Computed values

Calculations on Y7Pt3 (P63mc, no. 186) with r2SCAN yield a density of states at the Fermi energy including spin-orbit interaction of 1.10 per eV per atom and a SOC-corrected cohesive energy of 5.28 eV/atom.
With r2SCAN, we obtain for Cu2CrS4 (I-42m, no. 121) a Kurtz–Perry effective second-harmonic generation coefficient dKP of 88.5 pm/V, a d_max for E(2ω) ∥ E(ω) of 121 pm/V and a Miller's ratio of 0.174 pm/V.
With r2SCAN, we obtain for TiSnGeO6 (P-31c, no. 163) a vibrational free energy at 50 K of 76 meV atom⁻¹, a vibrational free energy at 100 K of 75 meV atom⁻¹, a vibrational free energy at 200 K of 69 meV atom⁻¹, a vibrational free energy at 298 K of 57 meV atom⁻¹, a vibrational free energy at 600 K of -16 meV atom⁻¹ and a vibrational free energy at 1000 K of -166 meV atom⁻¹.
With r2SCAN, we obtain for KLiYF5 (P21/c) (at 300 K) an intragranular κ_lat along the a axis (grain size 100 nm) of 1.8 W/mK, a κL ∥ b (within one 100 nm grain) of 1.4 W/mK and a lattice thermal conductivity κL of an individual 100 nm crystallite along the c axis of 1.9 W/mK.
Calculations on conduction electrons in Zn2Sn2SbAs3 (C2, no. 5) with r²SCAN with spin–orbit coupling (remark: The undoped crystal's own electrons and holes change the coefficient by 10 μV/K or more up to 10¹⁸ per cm³ at 600 K and up to 10¹⁹ at 900 K, and the second set's often at heavier doping and lower temperature too. Those values hang on the gap, and on giving electrons and holes the same relaxation time. r2SCAN usually makes a gap too narrow. HSE06 gives these bands a gap of 0.46 eV) yield a thermopower S with 1e+18 carriers/cm³ at 300 K of -79 μV K⁻¹ and a thermopower S with 1e+19 carriers/cm³ at 300 K of -57 μV K⁻¹.
With HSE06, we obtain for BaSr3Ti4O12 (P4/mmm) an ε_inf of 5.15, a refr. index of 2.27, a refractive index anisotropy (Δn) of 0.001, a below-gap reflectance of 0.151 and an optical polarizability of 33.6 Å³ per formula unit.
With r2SCAN, we obtain for GdY7O12 (I212121) (at 600 K) a phonon thermal conductivity of 5.2 W/mK, an isotopically pure κph of 5.3 W/mK, a phonon thermal conductivity for a grain size of 100 nm of 3.4 W/mK, a thermal diffusivity of the lattice of 2.0 mm²/s, a volumetric heat capacity at constant volume of 2.60 MJ/(m³ K) and a heat-capacity-weighted anharmonic phonon linewidth as a percentage of frequency of 3.0.
With r2SCAN, we obtain for alpha-silicon nitride (P31c, no. 159) a Fröhlich α (electrons) of 1.15, an electron polaron binding energy of 140 meV, a polaron mass for electrons of 1.0 mₑ and an averaged LO-phonon energy ELO of 120 meV.
With r²SCAN+rVV10, we obtain for SrBi2Te4 (R-3m, no. 166) (temp. 300 K) an intragranular κ_lat along the a axis (grain size 100 nm) of 1.7 W/mK, a κL ∥ b (within one 100 nm grain) of 1.7 W/mK and a lattice thermal conductivity κL of an individual 100 nm crystallite along the c axis of 0.52 W/mK.
With HSE06 with spin–orbit coupling, we obtain for conduction electrons in palmierite-type strontium orthovanadate a thermopower S with 1e+18 carriers/cm³ at 900 K of -796 μV K⁻¹, a thermopower S with 1e+19 carriers/cm³ at 900 K of -598 μV K⁻¹, a thermopower S with 1e+20 carriers/cm³ at 900 K of -400 μV K⁻¹ and a thermopower S with 1e+21 carriers/cm³ at 900 K of -204 μV K⁻¹.
With r²SCAN with spin–orbit coupling, we obtain for hole transport in MgTa2N4 (Cmcm, no. 63) (remark: The undoped crystal's own electrons and holes change the coefficient by 10 μV/K or more up to 10¹⁸ per cm³ at 900 K, and the second set's often at heavier doping and lower temperature too. Those values hang on the gap, and on giving electrons and holes the same relaxation time. r2SCAN usually makes a gap too narrow. HSE06 gives these bands a gap of 1.29 eV) a peak thermoelectric power factor per relaxation time at 300 K for a thermopower magnitude of 100 μV/K or more of 2.5 ×10¹⁰ W/(m K² s).
Calculations on conduction electrons in calcium magnesium pyrophosphate (CaMgP2O7) (P-1, no. 2) with HSE06 with spin–orbit coupling yield a thermopower S with 1e+18 carriers/cm³ at 600 K of -493 μV K⁻¹, a thermopower S with 1e+19 carriers/cm³ at 600 K of -298 μV K⁻¹ and a thermopower S with 1e+20 carriers/cm³ at 600 K of -123 μV K⁻¹.
With r²SCAN+U, we obtain for V2O3F (Imma) (at 600 K) a median heat-carrier MFP of 12 nm, a median speed of heat-carrying phonons of 4.0 km s⁻¹ and a median relaxation time of heat-carrying phonons of 2.8 ps.
Calculations on Sc2Ni2Sn (P4/mbm, no. 127) with r2SCAN yield a mean linear expansion coefficient α at 100 K of 8.8 ppm/°C, a mean linear expansion coefficient α at 200 K of 12.1 ppm/°C, a mean linear expansion coefficient α at 300 K of 12.9 ppm/°C, a mean linear expansion coefficient α at 400 K of 13.2 ppm/°C, a mean linear expansion coefficient α at 500 K of 13.4 ppm/°C and a mean linear expansion coefficient α at 700 K of 13.5 ppm/°C.
Calculations on Li3P7 (P212121) (at 300 K) with r2SCAN yield a wavenumber below which modes carry 50% of the heat in a polycrystal with 100 nm grains of 38 cm-1 and a wavenumber below which modes carry 90% of the heat in a polycrystal with 100 nm grains of 88 cm-1.
With HSE06, we obtain for CaMn(SeO4)2 (I-4m2) an ε_inf of 2.98, a refr. index of 1.73, a refractive index anisotropy (Δn) of 0.097, a below-gap reflectance of 0.071 and an optical polarizability of 14.8 Å³ per formula unit.
Calculations on Bi2MgMnO6 (R3, no. 146) with r²SCAN+U yield an energy above the convex hull of 11 meV atom⁻¹, a density of 8.24 g/cc and a formation enthalpy with spin-orbit coupling of -1.775 eV/atom.
Calculations on CrSO4·3H2O (Cc, no. 9) with r²SCAN+U and HSE06 (remark: signs depend on the cell's orientation) yield a piezoelectric stress coefficient e11 of -0.03 C m⁻², a piezoelectric stress coefficient e12 of 0.10 C m⁻², a piezoelectric stress coefficient e13 of -0.09 C m⁻², a piezoelectric stress coefficient e15 of -0.08 C m⁻², a piezoelectric stress coefficient e24 of -0.03 C m⁻² and a piezoelectric stress coefficient e26 of -0.03 C m⁻².
With r²SCAN with spin–orbit coupling, we obtain for conduction electrons in germanium diarsenide (GeAs2) (Pbam, no. 55) (remark: The undoped crystal's own electrons and holes change the coefficient by 10 μV/K or more up to 10¹⁸ per cm³ at 900 K, and the second set's often at heavier doping and lower temperature too. Those values hang on the gap, and on giving electrons and holes the same relaxation time. r2SCAN usually makes a gap too narrow. HSE06 gives these bands a gap of 1.24 eV) a peak thermoelectric power factor per relaxation time at 300 K for a thermopower magnitude of 100 μV/K or more of 12 ×10¹⁰ W/(m K² s).
Calculations on BaY2S4 (Pnma) (at 600 K) with r²SCAN+rVV10 yield a phonon thermal conductivity of 1.8 W/mK, an isotopically pure κph of 1.8 W/mK, a phonon thermal conductivity for a grain size of 100 nm of 1.4 W/mK, a thermal diffusivity of the lattice of 1.1 mm²/s, a volumetric heat capacity at constant volume of 1.59 MJ/(m³ K) and a heat-capacity-weighted anharmonic phonon linewidth as a percentage of frequency of 3.3.
Calculations on conduction electrons in K2Sn(NH2)6 (R-3, no. 148) with r²SCAN with spin–orbit coupling yield a thermopower S with 1e+18 carriers/cm³ at 600 K of -482 μV K⁻¹, a thermopower S with 1e+19 carriers/cm³ at 600 K of -287 μV K⁻¹ and a thermopower S with 1e+20 carriers/cm³ at 600 K of -116 μV K⁻¹.
Calculations on hole transport in dolomite calcium magnesium carbonate with r²SCAN with spin–orbit coupling (remark: The holes are so heavy that they may hop rather than move in bands, which the calculation assumes) yield a thermopower S with 1e+18 carriers/cm³ at 300 K of 845 μV K⁻¹, a thermopower S with 1e+19 carriers/cm³ at 300 K of 646 μV K⁻¹, a thermopower S with 1e+20 carriers/cm³ at 300 K of 448 μV K⁻¹ and a thermopower S with 1e+21 carriers/cm³ at 300 K of 248 μV K⁻¹.
Calculations on holes in In2Se3 (Imm2) with HSE06 with spin–orbit coupling yield a thermopower S with 1e+18 carriers/cm³ at 900 K of 666 μV K⁻¹, a thermopower S with 1e+19 carriers/cm³ at 900 K of 478 μV K⁻¹, a thermopower S with 1e+20 carriers/cm³ at 900 K of 281 μV K⁻¹ and a thermopower S with 1e+21 carriers/cm³ at 900 K of 95 μV K⁻¹.
Calculations on AlWO4 (Cmmm, no. 65) (temp. 600 K) with r²SCAN+U yield a phonon thermal conductivity of 9.5 W/mK, an isotopically pure κph of 9.5 W/mK, a phonon thermal conductivity for a grain size of 100 nm of 7.6 W/mK, a thermal diffusivity of the lattice of 2.6 mm²/s, a volumetric heat capacity at constant volume of 3.71 MJ/(m³ K) and a heat-capacity-weighted anharmonic phonon linewidth as a percentage of frequency of 5.4.